[r2SCAN] Hf4C3O in No. 166 (remark: doubtful): formation enthalpy = -1.54 eV per atom
[SevenNet-0 (machine-learned potential)] GaBiS in No. 166 (remark: doubtful: it includes the strain energy of another functional's geometry): formation enthalpy = -0.34 eV per atom